Computed values

With PBEsol, we obtain for ordered PbS₀.₅Te₀.₅ (R3̄m, no. 166) (ordered R3m structure with 50% unlike-atom pairs) an E_rel (reference: R3̄m ordering, 25% unlike pairs) of -1.200 meV/atom.

Calculations on PtSSe (R3m, no. 160) (ordered R3m structure with 12% unlike-atom pairs) with GFN1-xTB (tight binding) (remark: doubtful: it includes the strain energy of another functional's geometry) yield an E_rel (reference: R3̄m ordering, 25% unlike pairs) of 3.503 meV/atom.